Simulation summary

[r2SCAN+rVV10] lone rhenium atom on a free-standing one-layer 1T-SnS2 membrane with one missing S atom in the top face, as-landed position, atom supplied from below (remark: this method missed its lab check): atom height above the monolayer mid-plane = -1.94 Å
[r2SCAN+rVV10] free-standing 1H-MoS2 monolayer with one top-face S monovacancy and a single Br atom on the sheet, at the saddle point for passage through the sheet (remark: bonds of the sheet break open): elevation above the sheet's mid-plane = -0.80 Å, AIM atomic charge q(Br) = -0.35 e, local magnetic moment of Br (PAW sphere) = 0.01 μB, distance d(Br–Mo) from the guest Br to the sheet's closest Mo = 2.43 Å, maximum displacement of the membrane atoms = 1.57 Å, distortion energy of the sheet = 7.71 eV
[r2SCAN+rVV10] one N atom on free-standing monolayer 1H-MoS2 with O in place of one S of the upper face, where it lands from above: elevation above the sheet's mid-plane = 3.04 Å, AIM atomic charge q(N) = -0.95 e, local magnetic moment of N (PAW sphere) = 0.51 μB, distance d(N–S) from the guest N to the sheet's closest S = 1.52 Å, maximum displacement of the membrane atoms = 0.05 Å, net magnetic moment = 1 μB
[r2SCAN+rVV10] single Hf atom on freestanding monolayer 1H-WSe2 with an O_Se substitutional defect in the upper face, as-landed position, atom supplied from below (remark: this method missed its lab check): atom height above the monolayer mid-plane = -3.38 Å
[r2SCAN+rVV10] lone niobium atom on a free-standing one-layer 1T-HfS2 membrane with one missing S atom in the top face, as-landed position, atom supplied from below (remark: this method missed its lab check): atom height above the monolayer mid-plane = -2.10 Å
[r2SCAN+rVV10] one Zr atom on free-standing monolayer 1T-TiS2 with one S vacancy in the upper face, at its deepest site (remark: the atom pulls one of the sheet's from its place; a lower state that displaces an atom of the sheet isn't counted): atom height above the monolayer mid-plane = 1.49 Å, Bader partial charge of zirconium = 1.78 e, closest Zr–S distance = 2.31 Å, closest Zr–Ti distance = 3.02 Å
[r2SCAN+rVV10] Ca single atom + V_Se(top) in free-standing 1H-WSe2 monolayer, deposited from above, final relaxed position (remark: this method missed its lab check): atom height above the monolayer mid-plane = 2.51 Å
[r2SCAN+rVV10] single Sc atom on freestanding monolayer 1H-WS2 with an O_S substitutional defect in the upper face, TS for passing through the sheet: atom height above the monolayer mid-plane = -0.51 Å, Bader partial charge of scandium = 1.55 e, Hirshfeld moment on Sc = 0.23 μB, total spin magnetic moment = 1 μB, closest Sc–O distance = 1.97 Å, closest Sc–S distance = 2.30 Å